Computed values

alpha-Al₂O₃ (R-3c, no. 167), zinc-fluorine pair (Zn_{Al}–F_{O}), charge -1, spin 1/2, about C1 symmetry, nucleus: Al with 6 O at 1.85 to 1.98 Å, 4.71 Å from the atom with the most spin by HSE06 (remark: this charge is never the stable one; the isotropic part lacks core polarization) → isotropic hyperfine parameter a for ²⁷Al 43.8 MHz, ²⁷Al anisotropic hyperfine constant b (A∥ = a + 2b) 1.61 MHz
wurtzite AlN (P63mc), Ca on Al's site next to Ca on Al's site, charge 0, spin 1, about C1 symmetry, nucleus: Al with 4 N at 1.84 to 1.89 Å, 1.84 Å from the atom with the most spin, mean of 2 alike by DD-PBE0 on HSE06 geometries (remark: the isotropic part lacks core polarization) → isotropic hyperfine parameter a for ²⁷Al -14.3 MHz, ²⁷Al anisotropic hyperfine constant b (A∥ = a + 2b) 0.52 MHz